When VMoTiN3 in Imm2 is calculated with PET-OMat-S (machine-learned potential), the enthalpy of formation is -1.01 eV per atom.
We ran GGA-PBE on Sn8AuPd in C222 (remark: doubtful: it includes the strain energy of another functional's geometry) and found that its enthalpy of formation is -0.14 eV per atom.